Formula; Symmetry; Case; Method; Remark; Result
Ni-Pt-Pd-Al compound Ni3Pt5Pd6Al2; C2; -; HSEsol; -; "spin polarization near EF -31.18 %; largest on-site spin moment 1.329 μ_B"
potassium iridium oxide (K2IrO4); C2/m; (0 0 1) facet, film 5.8 angstroms in thickness; LDA; doubtful: the smearing may have much effect on the result; "spin polarization near EF 82.11 %; largest on-site spin moment 0.386 μ_B"
magnesium yttrium palladium phosphide (MgYPd5P2); P4/mmm; Co_Pd (14-fold site), 1 in every 20 substituted; r2SCAN; -; spin polarization near EF -2.79 %
cobalt selenide (Co2Se3); -; (0001)-oriented film, roughly 10 Å in thickness, outermost Co sites occupied by Fe; PBEsol; -; spin polarization near EF -17.30 %
spinel Mg2VO4; -; Ga_Mg, 1 in every 8 substituted; HSE06; -; "spin polarization near EF 100 %; cell spin magnetic moment 5 μ_B"
FeRh2Al8; -; (001) film, about 11 Å thick (on the ordered crystal's own axes), with Ga for the outermost Al; PBEsol; doubtful; spin polarization near EF 19.59 %
Co8Fe4Si3Ge; P4/mmm; -; r2SCAN; doubtful; spin polarization near EF -25.17 %
vanadium tin platinum selenide (VSnPt2Se8); C2/m; -; BEEF-vdW; doubtful: differences from other cells or methods may come from unequal k-meshes, smearings or other settings; spin polarization near EF 47.58 %
Fe-Pt compound FePt2; I41/amd; (0 0 1) facet, film 11.5 angstroms in thickness; LDA; doubtful; spin polarization near EF -35.43 %
Pd-Cu compound Pd7Cu; Fm-3m; Fe_Cu, 1 in every 4 substituted; PBEsol; -; "spin polarization near EF -10.99 %; largest on-site spin moment 3.421 μ_B"
Mn-Ag-Al compound Mn2AgAl3; P4/mmm; (1 1 0) facet, film 7.8 angstroms in thickness; PBEsol; -; "spin polarization near EF -12.66 %; largest on-site spin moment 2.893 μ_B"
blue gold (AuIn2); -; Gd_In, 1 in every 16 substituted; PBEsol; -; "spin polarization near EF -26.17 %; cell spin magnetic moment 7.29 μ_B; largest on-site spin moment 7.008 μ_B"
Ir-Co-Ni-Ga compound IrCo2NiGa4; R-3m; (11-20) facet, film 4.1 angstroms in thickness; HSE06; doubtful; spin polarization near EF 13.97 %
L12 PtNi3; Pm-3m; As substituting for Pt, 1 in 8; PBEsol; doubtful: the average over energy may be far from the value at the Fermi level itself, and can even change the other way; spin polarization near EF -44.14 %
FeRhPd; P4/nmm; (110) surface, 3.8 Å film; r2SCAN; -; "spin polarization near EF -50.99 %; largest on-site spin moment 3.380 μ_B"
Hf5Fe4Cu; P4/mmm; (110) surface, 8.7 Å film; PBEsol; doubtful; spin polarization near EF -26.27 %
cubic BaFeO3; Pm-3m; -; HSE06; doubtful; spin polarization near EF 95.99 %